Task: estimate the RPBE//rev-vdW-DF2 result for splitting of SiCl2(CH3)2* into co-products SiCl2CH3* and CH3* on the (111) face of nickel (remark: only an estimate, as no saddle converged; further bonds break past the saddle; the reactant is unbound in this method, so this means little).
Answer: activation barrier from the adsorbed reactant 1.44 eV

Q: What does r²SCAN ΔSCF on r²SCAN+rVV10 geometries give for an N atom (bonded to 3 C and Al) of intact adsorbed AlH3(NEtMe2) on adsorbate-free Cu(111) (surface coverage 1.14 nm⁻²) (remark: not checked against measurements; at best metastable, as a reacted form is lower; the hole is probably overscreened in this small cell)?
A: The core-level N 1s binding-energy shift (relative to N bonded to 3 C and Al in gaseous AlH3(NEtMe2), after adding the adsorbate-free surface's work function) is -0.24 eV and the final-state (screening) part of the N 1s shift (relative to N bonded to 3 C and Al in gaseous AlH3(NEtMe2), after adding the adsorbate-free surface's work function) is -1.67 eV.

Task: estimate the HISS + transition-state theory with a kT/h prefactor result for a dangling bond of Si3≡C• type near the SiO2 interface with both polar faces of 4H-SiC (model 3) (0.7 Å into the 4H-SiC from interface 2, the C face, (000-1), of 4H-SiC against SiO2, total charge +1, reaction: C-H → bare C + H in a nearby bond) (remark: one path at one site in one model; the bonds that change differ from those named; the products have a lower arrangement; the same calculation in HSE06 missed its lab check).
Answer: log10 of the zero-point-corrected reverse rate per second (at 125 °C) 2.8 and log10 of the zero-point-corrected reverse rate per second (at 400 °C) 7.2

Q: What does DFT-r2SCAN give for interstitial Al at the Σ5 (210)[001] symmetric tilt grain boundary in rock-salt TiN (area per solute atom of 0.80 nm²) (remark: not checked against measurements)?
A: The Rice-Wang change in the work of separation per solute atom (negative if embrittling) (solute at its most stable site on either fracture surface) is -1.11 eV, the change in the work of separation per area (solute at its most stable site on either fracture surface) is -0.22 J/m² and the free-surface segregation energy from an interstitial site in bulk TiN (negative if bound) (solute at its most stable site on either fracture surface) is -8.46 eV.